{"compound": "Si(111), with one H on each top Si atom", "system": "etch step (*Si)GeBr3 + HF(g) + H2O(g) → *SiH + GeBr3F(g) + H2O(g) (HF breaking the last Ge-Si back bond, with H2O as the proton's relay), 1.15 nm² cell", "method": "r²SCAN+rVV10", "new Si-H bond length in the product [Å]": 1.50}